DFT results

Si dangling bond (backed by two C and one N) with added OH near the interface of nitrided SiO2 on 4H-SiC(11-20), depth 0.7 Å in 4H-SiC, interface 1
functional: HSE06 hybrid DFT
remark: one site in one model; its depth differs with its charge
total spin moment in charge state 0: 0.00 μB

one F guest atom on free-standing monolayer 1H-WSe<sub>2</sub> with a top-and-bottom pair of V_Se (closest possible), permeation TS
functional: HSE06-D3(BJ) on r²SCAN+rVV10 geometries
remark: bonds of the sheet break open
M<sub>tot</sub> (spin): 1 μB
calculated Γ–Γ electronic gap with 79 membrane atoms per supercell: 0.64 eV

free-standing porous graphene (one hexagon of six atoms removed, all 6 edge atoms singly H-terminated) with one O<sub>2</sub> molecule on it, permeation TS
functional: RPBE-D3(0) on r²SCAN+rVV10 geometries
M<sub>tot</sub> (spin): 1.8 μB

N on O's site near the interface of SiO2 on Si3N4, 5.2 Å into the amorphous SiO2 from interface 2, at a site bonded to 2 Si
functional: HSE06 hybrid DFT
remark: one site in one model
total spin moment in charge state -1: 0.00 μB
closest-neighbor bond length of the N atom, to Si, charge state -1: 1.734 Å
IAO charge on the nitrogen atom (q = -1): -1.14 e

Si_3≡Si• + F near the HfSiO<sub>4</sub>/Si(001) interface, 0.6 Å into the silicon from its lower (001) interface with HfSiO<sub>4</sub> (interface 2)
functional: HSE06 hybrid DFT
remark: one site in one model
total spin moment in charge state 0: 0.00 μB
closest-neighbor bond length of the F atom, to Si, charge state 0: 1.609 Å
IAO charge on the fluorine atom (q = 0): -0.54 e

interstitial H near the Al<sub>2</sub>O<sub>3</sub>/In-terminated InAs(001) interface, 0.9 Å into the amorphous Al2O3 from interface 2, the lower cation-terminated (001) face of InAs against Al2O3, bonded to 1 O at charge +1, bonded to 1 Al at charge -1
functional: HSE06 hybrid DFT
remark: one site in one model; its depth differs with its charge
total spin moment in charge state -1: 0.00 μB
closest-neighbor bond length of the H atom, to Al, charge state -1: 1.648 Å
IAO charge on the hydrogen atom (q = -1): -0.28 e

W vacancy near the interface of amorphous HfO<sub>2</sub> on monolayer WS<sub>2</sub>, 3.1 Å into the 2D WS<sub>2</sub> monolayer from interface 2, 6 S nearest neighbours
functional: HSE06+D3(BJ)
remark: one site in one model; the carrier is trapped on other atoms nearby
total spin moment in charge state -3: 1 μB
closest S–S distance across the vacancy at charge -3: 3.02 Å
peak single-atom spin from Hirshfeld population analysis, on W, in the -3 charge state: 0.32 μB

N on Si's site near the interface of pseudomorphic Si0.75Ge0.25 on Si(001), 0.3 Å deep on the Si side of interface 1, 4 Si bonds at the site
functional: HSE06 hybrid DFT
remark: one site in one model
total spin moment in charge state -1: 0.00 μB
closest-neighbor bond length of the N atom, to Si, charge state -1: 1.811 Å
IAO charge on the nitrogen atom (q = -1): -0.99 e